First-principles data

When AlRh2Zr (space group P4/mmm) is calculated with DFT-r2SCAN, the colour CIELAB (L*) is 77, the colour CIELAB (a*) is -3, the colour CIELAB (b*) is 3 and the colour CIELAB (C*) is 4.
We ran DFT-r2SCAN on As2CrSc (space group R-3m) and found that its colour CIELAB (L*) is 73, its colour CIELAB (a*) is -1, its colour CIELAB (b*) is 2 and its colour CIELAB (C*) is 2.
We ran DFT-r2SCAN on NScZnZr2 (space group P4/mmm) and found that its colour CIELAB (L*) is 76, its colour CIELAB (a*) is 0.00, its colour CIELAB (b*) is -6 and its colour CIELAB (C*) is 6.
We ran DFT-r2SCAN on Au2Ge4Y3 (space group C2/m) and found that its colour CIELAB (L*) is 75, its colour CIELAB (a*) is 2, its colour CIELAB (b*) is 2 and its colour CIELAB (C*) is 3.
When monoclinic CoGe (space group C2/m) is calculated with DFT-r2SCAN, the colour CIELAB (L*) is 73, the colour CIELAB (a*) is 3, the colour CIELAB (b*) is 2 and the colour CIELAB (C*) is 3.
When As2Hf6Ni (space group P-62m) is calculated with DFT-r2SCAN, the colour CIELAB (L*) is 77, the colour CIELAB (a*) is 4, the colour CIELAB (b*) is 3 and the colour CIELAB (C*) is 5.
We ran DFT-r2SCAN on ordered Mg0.25Zn0.75Rh (space group R-3m) and found that its colour CIELAB (L*) is 74, its colour CIELAB (a*) is 2, its colour CIELAB (b*) is -5 and its colour CIELAB (C*) is 5.
We ran DFT-r2SCAN on AlLaSc (space group P4/nmm) and found that its colour CIELAB (L*) is 80, its colour CIELAB (a*) is 0.00, its colour CIELAB (b*) is 3 and its colour CIELAB (C*) is 4.